Calculated properties

monoclinic Ba2CaSnSe4 [P2/m], 119Sn Mössbauer effect by r2SCAN+rVV10 => isomer shift against CaSnO3 or SnO2 (Sn) 3.99 mm/s, quadrupole splitting (Sn) -0.03 mm/s, field gradient Vzz (Sn) 0.35 ×10²¹ V/m², field gradient's asymmetry (Sn) 0.17